Computed values

| crystal | space group | system | theory | remark | mobility of electrons in the photodiode [cm²/(V s)] | mobility of holes in the photodiode [cm²/(V s)] |
|---|---|---|---|---|---|---|
| Zn4Se3S | P-43m, no. 215 | wavelength: 405, thickness: 500, diameter: 20, bias: 1.2, gap: HSE06, bands: semilocal | AMSET (on r²SCAN's bands) | - | 420.1 | 38.5 |
| ilmenite cadmium metastannate | R-3, no. 148 | wavelength: 355, thickness: 2000, diameter: 80, bias: 5, gap: HSE06, bands: semilocal, shift: -0.7 | AMSET (on r²SCAN's bands) | with an input set by hand | 241.2 | 5.2 |
| KNaSb2O6 | R-3, no. 148 | wavelength: 248, thickness: 2000, diameter: 50, bias: 3, gap: HSE06, bands: semilocal | AMSET (on r²SCAN's bands) | - | 44.6 | 1.7 |
| Li3AuCdAlAs3 | C222_1, no. 20 | wavelength: 780, thickness: 2500, diameter: 30, bias: 5, gap: HSE06, bands: semilocal | AMSET (on r²SCAN's bands) | - | 1128.5 | 87.5 |
| AgMg2AlTe4 | I-4 | wavelength: 355, thickness: 2000, diameter: 80, bias: 5, gap: HSE06, bands: semilocal | AMSET (on r²SCAN's bands) | - | 339.8 | 43.5 |
| HfW2O8 | C2/c | wavelength: 193, thickness: 1200, diameter: 40, bias: 3, gap: HSE06, bands: semilocal | AMSET (on r²SCAN's bands) | - | 9.7 | 1.1 |
| HoHCl2 | P6_3/mmc, no. 194 | - | AMSET (on r²SCAN's bands) | - | 5.5 | 7.3 |
| RhIrSe3 | R-3, no. 148 | wavelength: 980, thickness: 1500, diameter: 20, bias: 2, gap: HSE06, bands: hse06 | AMSET (on HSE06's bands) | - | 270.4 | 1443.9 |
| CaWO4 (calcium tungsten oxide) | I4_1/a, no. 88 | - | AMSET (on r²SCAN's bands) | - | 3.1 | 3.4 |
| Y2SbO4(AsO4) | P2/c, no. 13 | wavelength: 193, thickness: 1000, diameter: 30, bias: 2, gap: HSE06, bands: semilocal | AMSET (on r²SCAN's bands) | - | 23.5 | 1.3 |
| Sc3GaO6 | R-3, no. 148 | - | AMSET (on r²SCAN's bands) | - | 16.8 | 12.2 |
| MgSnN2 (magnesium tin nitride) | Pbam, no. 55 | wavelength: 470, thickness: 500, diameter: 20, bias: 1.2, gap: HSE06, bands: semilocal | AMSET (on r²SCAN's bands) | - | 1295.8 | 88.2 |
| RbTaS2 | P6_3/mmc, no. 194 | wavelength: 850, thickness: 1500, diameter: 20, bias: 2, gap: HSE06, bands: hse06 | AMSET (on HSE06's bands) | - | 90.4 | 129.5 |
| La3Ga5O12 (lanthanum gallium garnet) | Pm, no. 6 | - | AMSET (on r²SCAN's bands) | - | 105.5 | 4.1 |
| CoAuO2 | R-3m, no. 166 | wavelength: 500, thickness: 600, diameter: 10, bias: 0.5, gap: HSE06, bands: semilocal | AMSET (on r²SCAN+U's bands) | - | 305.1 | 383.2 |